Au2CdSiO4 in I-4 was studied in hybrid DFT (HSE06) (remark: or more), where its least vertical distance from the electrons' band to the next, near its edge, in HSE06 equals 3 eV.
Within hybrid DFT (HSE06), NaCl-type BaO (remark: or more) is found to have a least vertical distance from the electrons' band to the next, near its edge, in HSE06 of 3 eV.